Simulation summary

Compound & Symmetry & System & Method & Remark & Result \\
\hline
amorphous InGaZnO4 (a-InGaZnO4) & - & Ga atom (neighbours O at 1.82, 1.88 and 1.88 Å; nearest metal Zn at 2.84 Å; 1.64 Å from the defect) with the most spin in its sphere at an O vacancy (charge +1; the missing O was bonded to 1 Ga and 3 Zn; nearest metals Ga at 1.6 Å, Zn at 2.0 Å, Zn at 2.7 Å, Zn at 2.8 Å and Ga at 3.6 Å) & r²SCAN & not checked against measurements; a learned potential made the glass; this method's Ga and In couplings were 30 to 70% too small in two measured radicals; the isotropic part lacks core polarization; this form is never the stable one in HSE06 & isotropic hyperfine parameter for ⁶⁹Ga 1940 MHz; smallest-magnitude principal value of the ⁶⁹Ga hyperfine tensor 1859 MHz; intermediate-magnitude principal value of the ⁶⁹Ga hyperfine tensor 1861 MHz; ⁶⁹Ga hyperfine principal value (largest in magnitude) 2100 MHz \\
surface reaction CH2C(CH)C(CH2)O(ads) + O(ads) → CH2C(C)C(CH2)O(ads) + OH(ads) on Ru(10-11) & - & - & harmonic transition-state theory on optB88-vdW//rev-vdW-DF2 & the same calculation in rev-vdW-DF2 missed its lab check on barriers & log10 of the forward reaction rate per site in s⁻¹ at unit coverages and 200 °C -0.8; log10 of the forward reaction rate per site in s⁻¹ at unit coverages and 300 °C 1.7; log10 of the forward reaction rate per site in s⁻¹ at unit coverages and 400 °C 3.4; log10 kb (s⁻¹ per site, unit coverages) at 300 °C 2.7 \\
gaseous MoH2F & - & name: fluorodihydridomolybdenum & PBE0-D3(BJ)//ωB97X-D3(BJ) & not checked against measurements & vertical ionisation energy (VIE) 9.14 eV; adiabatic ionization energy (rearranged cation) 8.19 eV; vertical electron affinity (VEA) 0.68 eV; EA_ad 1.41 eV; anion vertical detachment energy 2.12 eV \\
bare Cu(111) & - & reaction H2 → H* + H*, 0.88 nm² cell, gas at 10 Pa & transition-state theory on rev-vdW-DF2//r2SCAN+rVV10 & r2SCAN+rVV10 missed its lab check on barriers; assumes that the H is carried off & log10 of the site-normalised net rate (s⁻¹) at 150 °C, parallel reactions not considered -2.7; log10 of the site-normalised net rate (s⁻¹) at 250 °C, parallel reactions not considered -1.6; log10 of the site-normalised net rate (s⁻¹) at 350 °C, parallel reactions not considered -0.8; log10 of the site-normalised net rate (s⁻¹) at 450 °C, parallel reactions not considered -0.2 \\
gaseous ZrOI & - & name: iodooxozirconium & B2GP-PLYP-D3(BJ)//ωB97X-D3(BJ) & not checked against measurements; probably a little low, as the bonds to iodine come out too short & vertical electron affinity (VEA) 1.41 eV; anion vertical detachment energy 1.55 eV \\
loss of iodine from Al(N(CH3)2)3I* to form Al(N(CH3)2)3* and I* on aluminum-terminated Al3Ta(110) & - & - & RPBE//rev-vdW-DF2 & - & activation energy from the adsorbed reactant 0.37 eV \\
second intermediate in the aqueous cleavage of the Si-O bond of Si(OH)3-OCH3 (a cluster model of deposited SiO2) by HF2⁻ & - & 3 further explicit waters, etchant at 1 mol/L, associative path; at this point: adduct & B3LYP-D4/C-PCM & - & length of the Si–O bond to the leaving group 2.058 Å; interatomic distance between Si and F in the new bond 1.682 Å; entering group–reaction centre–leaving group bond angle 176 ° \\
H2 adsorbate on a dried a-SiO2 slab with strained, exposed Si and 1.4 free OH groups/nm² & - & molecularly adsorbed at 0.69 per nm² & r2SCAN+rVV10 & one small patch, and a learned potential made the glass; the surface is metastable, as it has a lower form & surface distortion energy 0.00 eV; E_def(adsorbate) 0.00 eV; interaction energy of the deformed adsorbate and surface -0.10 eV; nonlocal dispersion contribution to the adsorption energy -0.06 eV; zero-point energy change upon adsorption (ΔZPE) 0.08 eV; highest harmonic wavenumber of the adsorbate 4356 cm^-1 \\
Cr monomer on the bare TiN(111) surface with Ti termination & - & - & transition-state theory on RPBE with rev-vdW-DF2's prefactor & the same calculation in r2SCAN+rVV10 missed its lab check on barriers; the program warned about an electronic state; the slab's magnetism may be an artefact; only a scale, as the barrier is under 3 kT & surface-diffusion hop rate per path, lowest-barrier direction, 250 °C 2.2e+11 s⁻¹; surface-diffusion hop rate per path, lowest-barrier direction, 400 °C 3.6e+11 s⁻¹ \\
vapor-phase elimination of atomic H from InH(NH2)2 to give In(NH2)2 & - & - & ωB97M-V//ωB97X-D3(BJ) & not checked against measurements & 0 K bond dissociation energy 3.08 eV \\
supported Co_3 cluster on bare m-HfO2(-111) & - & lowest-energy isomer identified, without surface reaction & r2SCAN+rVV10 & this method missed its lab check; rests on an intact structure that is metastable against reacting with the surface & energy gain per atom on clustering of isolated adatoms (positive if clustering is favorable) 0.90 eV; detachment energy of one atom to an isolated adatom 1.38 eV \\
La on Si's site in a stack of amorphous SiO2 between Ru(0001) electrodes with 1.1 more O per nm² & - & 9.6 Å from the electrode's outer plane at interface 1, in the amorphous SiO2, at a site bonded to 4 O, 10.5×10¹³ per cm² & r²SCAN & one site in one model & equilibrium defect charge state at the electrode's Fermi level -1 e; change in the electrode's Bader electron count caused by the defect -0.54; QTAIM atomic charge of La 2.16 e; d_min of the La atom (bond to O) 2.16 Å \\
alpha-quartz germania & P3_121 & Cr atom occupying a Ge lattice site (CrGe) & r²SCAN & - & Bader charge of the Cr atom in charge state +2 2.28 e; Bader charge of the Cr atom in charge state +1 2.18 e; Bader charge of the Cr atom in charge state 0 2.07 e; Bader charge of the Cr atom in charge state -1 1.87 e \\
InAs (F-43m) at 6.25% B occupancy of the In site (1.1×10²¹ B atoms per cm³) & - & neutral dopant repeated periodically, cell clamped at the dopant-free r2SCAN+rVV10 lattice, SO coupling ignored & LAK on r2SCAN geometries & not checked against measurements & calculated bandgap of the undoped material 0.589 eV; calculated Eg between filled and empty bands (doped supercell, sampled k-points) 0.357 eV \\
4H-silicon carbide & P6_3mc & Zn atom occupying a Si lattice site (ZnSi), 4H polytype, charge 0, spin 1, on the hexagonal site of Si, about Cs symmetry, nucleus: C with 3 Si at 1.84 to 1.87 Å and 1 Zn at 2.08 Å, 3.36 Å from the atom with the most spin, mean of 2 alike & DD-PBE0 on HSE06 geometries & - & isotropic ¹³C hyperfine coupling constant 16.4 MHz; ¹³C anisotropic hyperfine parameter b (A∥ = a + 2b) 16.1 MHz; Voronoi spin population of the atom 0.352 electrons \\
gas-phase dissociative electron attachment e⁻ + ZrCl3(OEt) → ZrCl3 + OEt⁻ & - & - & B2GP-PLYP-D3(BJ)//ωB97X-D3(BJ) & not checked against measurements & 0 K thermochemical limit for the reaction 3.53 eV \\
gas-phase reaction SiH3(OEt) → SiH2 + EtOH & - & - & ωB97M-V//PBE0-D3(BJ) & not checked against measurements & one-step activation enthalpy at 298 K 315.1 kJ mol⁻¹; Gibbs free energy of activation at 298 K and 1 bar (one step) 314 kJ mol⁻¹; Gibbs free energy of activation at 500 K and 1 bar (one step) 313 kJ mol⁻¹; Gibbs free energy of activation at 700 K and 1 bar (one step) 311 kJ mol⁻¹ \\
the reaction Mo(CH2CHCH2)Cp(CO)2* → Mo(CH2CHCH2)Cp(CO)* + CO* on Mo(321) & - & - & harmonic transition-state theory on optB88-vdW//rev-vdW-DF2 & the same calculation in rev-vdW-DF2 missed its lab check on barriers; the barrier may be far too high, as the path may not begin at the reactant's lowest pose & log₁₀ of the forward rate constant kf (s⁻¹) at 200 °C -1.4; log₁₀ of the forward rate constant kf (s⁻¹) at 300 °C 1.3; log₁₀ of the forward rate constant kf (s⁻¹) at 400 °C 3.2; log10 kb (s⁻¹ per site, unit coverages) at 300 °C -6.9; log10 of the reactive sticking coefficient at 300 °C 0.0 \\
an O vacancy near the interface of amorphous SiO2 on amorphous InGaZnO4 & - & 1.2 Å into the amorphous InGaZnO4 from interface 2 & HISS & one site in one model; one charge is only metastable; the glass itself may hold the carrier; an unsure charge correction; the same calculation in HSE06 missed its lab check & thermodynamic transition level ε(0/-1) relative to the valence band maximum of amorphous InGaZnO4 4.28 eV; thermodynamic transition level ε(0/-2) relative to the valence band maximum of amorphous InGaZnO4 3.76 eV \\
reaction Ti(cyclo[CCHCHCHCH])(Cp)* → Ti(Cp)* + cyclo[CCHCHCHCH]* on Si-terminated TiSi(210) (axes b < c < a) & - & - & harmonic transition-state theory on rev-vdW-DF2 & this method missed its lab check on barriers & log₁₀ of the forward rate constant kf (s⁻¹) at 200 °C 8.2; log₁₀ of the forward rate constant kf (s⁻¹) at 300 °C 9.0; log₁₀ of the forward rate constant kf (s⁻¹) at 400 °C 9.5; log10 kb (s⁻¹ per site, unit coverages) at 300 °C 10.0 \\
reaction Al(N(CH3)2)(acac)* → Al(N(CH3)2)* + acac* on Al-terminated θ-CuAl2(001) & - & acac: acetylacetonate & r2SCAN+rVV10//rev-vdW-DF2 & this method puts whole depositions too far uphill; the surface itself rearranges & surface reaction energy ΔE, each adsorbate in its own cell 0.36 eV \\
TiNiSi-type LaPdSn & - & relaxed using the r2SCAN functional, b the shortest axis and c the longest & LAK + Boltzmann transport with a constant mean free path & the same calculation in r2SCAN missed its lab check & apparent carrier conc. n_Hall at 295 K (from magnitude of avg. RH) 3.36 ×10²² cm⁻³; Hall mobility μH at 295 K per nanometer of mean free path 0.905 cm2/V·s \\
thermal atomic layer deposition of Ir on Ir(111) from IrF6 and SiH4, with IrF6 dosed first & - & doses: 10 Pa for 2 s then 100 Pa for 10 s, with 5 s purges & a mean-field microkinetic model on optB88-vdW//rev-vdW-DF2 (worse than guessing on published processes) & this model missed its lab check; some by-products' volatility is assumed; no growth of Ir, with solid Ir4Si5 favoured; that may be false, as this functional puts deposition too far uphill & net growth per cycle of iridium at a deposition temperature of 100 °C 0.00 atoms/nm² \\
amorphous In-Ga-Zn oxide (In:Ga:Zn = 4:2:3) & - & Ga atom (bonded to 5 O; 3.88 Å from the defect) at interstitial H (charge -1; as H on metal; nearest metals In at 1.7 Å, In at 2.4 Å, In at 3.1 Å, Zn at 3.3 Å and Zn at 3.6 Å) & r²SCAN & such values missed their lab check; a learned potential made the glass; usually not the lowest form at this charge & ⁷¹Ga C_Q 13.6 MHz; EFG asymmetry parameter η 0.45 \\